Calculated properties

Calculations on a (100)-oriented surface of ordered InAs0.875P0.125 (#216) (terminated by a half-occupied layer of In over 4 As, from the bulk band edges) with r2SCAN+rVV10 yield an EA of 4.53 eV.
With r2SCAN+rVV10 with HSE06 band edges, we obtain for lead-site strontium in β-OPb (Δμ at the growth limit of lowest defect ΔHf) an E_f(q = 0, EF = E_VBM) of 0.48 eV, an E_f(q = -1, EF = E_VBM) of 3.96 eV and an E_f(q = -2, EF = E_VBM) of 7.00 eV.
Calculations on Sb vacancy in Sr2MgSb2 (Cmc21) (site 4a at 0 0.44 0.79) with r2SCAN+rVV10 with HSE06 band edges yield a free-to-bound emission linewidth at room temperature (electron capture in charge state +2) of 0.31 eV.
Calculations on a (001)-oriented surface of Co3Fe (#123) (terminated by Co over Co and Co and, on the other side, terminated by Co over Co and Fe) with DFT-r2SCAN yield an average surface energy of 2.71 J m⁻² and an azimuthally averaged mean surface stress (tensile > 0) of 2.7 N/m.
With r2SCAN with HSE06 band edges, we obtain for a missing antimony atom in CaCuSb (#194) (remark: further charges may be stable) a number of unpaired electrons in the -1 charge state of 0.00 and a number of unpaired electrons in the -2 charge state of 1.
With DFT-r2SCAN, we obtain for the (100) surface of Sr2PdIrO6 (C2/m) (ending in Sr over O) a site-projected magnetic moment of the outermost O atoms of 0.42 μB and a site-projected magnetic moment of the outermost Ir atoms of 0.99 μB.
Calculations on interstitial H in BaMgO2 (Cmcm) with DFT-HSE06 yield a (+/-) transition level above the valence band of 3.58 eV and a (+/-) transition level below the conduction band of 1.11 eV.
With DFT-HSE06, we obtain for barium-site thulium in NZP-type BaO24P6Zr4 (remark: 4f levels left out) a (+/0) donor level above the valence band of 5.55 eV, a (+/0) donor level below the conduction band of 0.88 eV, a (0/-) acceptor level above the valence band of 6.04 eV and a (0/-) acceptor level below the conduction band of 0.38 eV.
With r2SCAN+rVV10, we obtain for Mo2O8Zr (#164) an energy per unit area required to peel a layer from the bulk of 29.4 meV/Å^2, an exfoliation energy of 81 meV atom⁻¹, a monolayer IP of 9.17 eV and a monolayer electron affinity χ of 5.43 eV.
With r2SCAN+rVV10, we obtain for a self-localized hole in C8H8Cu2N8 (#14) an energy gain upon self-trapping of 0.20 eV, a height of the level above the top of the valence band of 0.77 eV and a lattice deformation energy of 0.57 eV.
Calculations on Co on Pb's site in rock-salt PbSe (Fm-3m) (in the growth that favours it most) with r2SCAN+rVV10 with HSE06 band edges yield an energy of defect formation with the Fermi level at the gap centre of 1.10 eV.
Calculations on a (001)-oriented surface of CuSeTe2Y4 (#10) (terminated by a half-occupied layer of Te over 2 Y) with r2SCAN+rVV10 yield a specific surface energy of 1.08 J m⁻².
Calculations on a (010)-oriented surface of AgAuBaBi2 (#11) (terminated by AgAuBaBi2 over AgAuBaBi2) with r2SCAN+rVV10 yield a displacement of surface barium atoms away from the middle of the slab of -0.17 Å, a displacement of surface silver atoms away from the middle of the slab of -0.01 Å, a displacement of surface gold atoms away from the middle of the slab of -0.28 Å and a displacement of surface bismuth atoms away from the middle of the slab of 0.23 Å.
With r2SCAN+rVV10 with HSE06 band edges, we obtain for a missing hydrogen atom in C22H24N4O4Zn (#2) (chemical potentials from equilibrium with the compound's decomposition products, position 2i, (x, y, z) = (0.35, 0.5, 0.93)) an E_f(q = +1, EF = E_VBM) of -0.42 eV, an E_f(q = 0, EF = E_VBM) of 1.51 eV and an E_f(q = -1, EF = E_VBM) of 4.14 eV.
With DFT-r2SCAN, we obtain for a (01-12)-oriented surface of Th2Zn17-type Co17Y2 (terminated by a half-occupied layer of Co over YCo) a displacement of surface cobalt atoms away from the middle of the slab of -0.07 Å.
Calculations on Bi on F's site in Ca5Bi3F (I4/mcm) with r2SCAN+rVV10 with HSE06 band edges (remark: further charges may be stable) yield a (0/-) acceptor level above the valence band of 0.19 eV and a (0/-) acceptor level below the conduction band of 0.23 eV.
With DFT-HSE06, we obtain for the (010) surface of Cu2CdGeSe3S (Cm) (ending in half a plane of CuSe over CdGeSeS, from the bulk band edges) a valence band maximum below the vacuum level of 5.99 eV.
Calculations on a (10-10)-oriented surface of PdPrZn (#189) (terminated by Pr over Pd) with DFT-r2SCAN yield an E_vac − EF of 2.87 eV.
With DFT-r2SCAN, we obtain for the (110) surface of Nb3In (Pm-3n) (ending in half a plane of In over Nb) an azimuthally averaged tensile surface stress of 2.9 N/m.
Calculations on Fe on As's site in cristobalite-type BAsO4 (I-4) (in the growth that favours it most) with r2SCAN with HSE06 band edges (remark: further charges may be stable) yield an energy of defect formation with the Fermi level at the gap centre of 2.85 eV.
With DFT-r2SCAN, we obtain for a single silicon impurity atom in Se4Ti3 (#12) (remark: it replaces Se; with a chemical potential of -1.81 eV for the replaced atom) a heat of solution with respect to the pure elemental solute of 0.61 eV.
With DD-RSH-CAM, we obtain for selenium-site bromine in Bi4P6Se18 (#2) (lattice site 2i, frac. coords [0.17, 0.78, 0.3]) a (+/-) transition level above the valence band of 1.59 eV and a (+/-) transition level below the conduction band of 0.56 eV.
With r2SCAN with HSE06 band edges, we obtain for Zn vacancy in Y2ZnO4 (C2/m) a free-to-bound emission linewidth at room temperature (electron capture in charge state -1) of 0.65 eV.
Calculations on a random substitutional alloy of Ir0.75V0.25O2 (#136) with r2SCAN+U yield a mixing enthalpy of 5.5 meV atom⁻¹, a mixing enthalpy interaction parameter of 0.088 eV per shared site, a net spin magnetic moment per atom of 0.13 μB per atom, a mass per unit volume of 10 g/cm³ and an excess volume relative to Vegard's law of 0.3 %.